First-principles data

- CsKF2 (P4/mmm): PBEsol (remark: doubtful: the cell and its end members may not have kept one structure) E_mix (ref. CsF and KF, both Fm-3m) 50.97 meV/atom